Computed values

dangling-bond center on nitrogen bonded to two silicon atoms in the interfacial region of SiO2 on Si3N4, 6.6 Å into the amorphous Si3N4 from interface 2, total charge 0, reaction: N-H → bare N + H on a nearby anion | HISS (remark: one path at one site in one model; not checked against measurements) | forward barrier: 1.82 eV | reverse barrier: 0.22 eV | reaction energy (final less initial state): 1.61 eV
aqueous-phase Ge–Ge cleavage reaction of GeH2(GeH3)-GeH3 (a cluster model for Ge) with F⁻, no further explicit waters, etchant at 1 mol/L, direct path with no adduct | DLPNO-CCSD(T)/CBS//B3LYP-D4 plus ωB97M-V/SMD solvation (remark: this method missed its lab check; with so few waters the separated reactants lie too high, so the etchant seems too reactive) | Gibbs energy of the reactant complex relative to the separated reactants (25 °C): 17.3 kJ/mol | Gibbs energy of the product complex relative to the separated reactants (25 °C): 60.3 kJ/mol
bare Si(001)-2×1, band of the bend of SiH bonded to Ge and two Si (2 modes per cell) at the reacting site after the step SiH2Cl2(g) → SiHCl2* + H* (at the two atoms of one dimer (bare Si and bare Ge)), lateral cell size 2.4 nm² | rev-vdW-DF2 (remark: not checked against measurements; the product may have lower forms) | infrared intensity (per cell, field normal to the surface): 0.4 km/mol
rhodium (Rh) in Fm-3m, pair of substitutional chlorine (replacing rhodium) and interstitial oxygen atoms, periodic simulation cell of 108 sites | r²SCAN (remark: not checked against measurements; the interaction reaches far, so further shells and periodic images may matter; only an order of magnitude, with no vibrational entropy) | log10 of the equilibrium pairing constant (the pairs' concentration over the product of the lone atoms', all per host atom, in dilute solution at 100 °C): 12.5 | log10 of the equilibrium pairing constant (the pairs' concentration over the product of the lone atoms', all per host atom, in dilute solution at 400 °C): 6.6